1. C$_6$H$_6$ adsorbed on Mo(110) with an O precoverage of 11.4 nm⁻², 1.75 nm² of surface per periodic cell: rev-vdW-DF2 (remark: this method missed its lab check on clean surfaces; the layer has a lower arrangement that the search missed; the clean surface's cell may differ in width) ΔΔE_ads vs. clean surface (positive = weaker binding) 1.52 eV
2. atomic H adsorbed on Rh(111) precovered with 2.5 acac per nm², 1.57 nm² cell, acac: acetylacetonate: rev-vdW-DF2 (remark: this method missed its lab check on clean surfaces; the clean surface's cell may differ in width) ΔΔE_ads vs. clean surface (positive = weaker binding) 0.20 eV
3. BH$_2$ adsorbed on the Ru(0001) surface with 2.5 preadsorbed acetylacetonate ligands per nm², 1.59 nm² cell, acac: acetylacetonate: optB88-vdW//rev-vdW-DF2 (remark: the same calculation in rev-vdW-DF2 missed its lab check on clean surfaces; the clean surface's cell may differ in width) ΔΔE_ads vs. clean surface (positive = weaker binding) 0.24 eV
4. O$_2$ adsorbed on the Ir(111) surface with 3.1 preadsorbed acetylacetonate ligands per nm², 1.61 nm² cell, acac: acetylacetonate: rev-vdW-DF2 (remark: this method missed its lab check on clean surfaces; the layer rearranges into a lower form than its reference; an adsorbed state may be short-lived; the layer has a lower arrangement that the search missed; the search may have missed a lower arrangement of the layer; the clean surface's cell may differ in width) ΔΔE_ads vs. clean surface (positive = weaker binding) 0.12 eV